DFT results

ωB97M-V//ωB97X-D3(BJ) gives gaseous Ti(OtBu)3 (name: tris(tert-butoxo)titanium) (remark: not checked against measurements) an IE_v of 6.71 eV, an adiabatic IE of 6.35 eV, a vertical electron affinity of 0.03 eV, an electron affinity (adiabatic) of 0.21 eV and a VDE (anion) of 0.31 eV.
HISS predicts that interstitial hydrogen in amorphous indium gallium zinc oxide (In:Ga:Zn = 1:3:2) (remark: a learned potential made the glass; not checked against measurements) has a σ of the lowest one-hop proton barrier to another O over sites, charge +1 of 0.26 eV.
LAK on r2SCAN geometries gives an O atom (bonded to 1 In and 2 Zn; 2.59 Å from the defect) at interstitial H (charge -1; as H on metal; nearest metals In at 1.8 Å, Zn at 2.1 Å, In at 2.8 Å, Ga at 3.1 Å and Zn at 3.3 Å) in amorphous InGaZnO4 (cooled at 270 K/ps) (remark: such values missed their lab check; a learned potential made the glass; usually not the lowest form at this charge; includes a lasting rearrangement of the glass) a ¹⁷O quadrupole coupling C_Q (eQV_zz/h) of 4.59 MHz.
LDA predicts that antipolar Hf<sub>0.5</sub>Zr<sub>0.5</sub>O<sub>2</sub> (orthorhombic, Pbca, No. 61) with site occupancies of 6.25% Ga (cation) and 3.12% F (anion) (fully relaxed Hf<sub>15</sub>Zr<sub>15</sub>Ga<sub>2</sub>O<sub>62</sub>F<sub>2</sub> supercell, one special quasi-random structure) (remark: not checked against measurements) has an energy relative to the polar o-phase (Pca2_1) of -3.4 meV per formula unit.
ωB97M-V without VV10//ωB97X-D3(BJ) predicts that gaseous IrOCl2 (name: dichlorooxoiridium) has a dipole moment μ of 0.25 D.
r2SCAN+rVV10 gives Ta(NMe2)5 adsorbed on Si(111), with one CH3 on each top Si atom (coverage 0.87 per nm², intact) (remark: not checked against measurements) an adsorbate binding energy E<sub>b</sub> (more negative = stronger binding) of -0.62 eV.
r2SCAN+rVV10 predicts that Zn and Mo co-doped wurtzite AlN (25% and 8.33% of cation sites, respectively) (fully relaxed Al<sub>32</sub>Zn<sub>12</sub>Mo<sub>4</sub>N<sub>48</sub> supercell, one special quasi-random structure) has an ECN of Al of 3.9, an average bond length of Al of 1.886 Å, an ECN of Mo of 3.8, an average bond length of Mo of 1.867 Å, an ECN of Zn of 3.7 and an average bond length of Zn of 2.006 Å.
PBEsol predicts that CrB-type zirconium monosilicide (r2SCAN cell and atomic positions, with b > a > c) has a Fermi velocity averaged over the Fermi surface of 6.05 ×10⁵ m/s.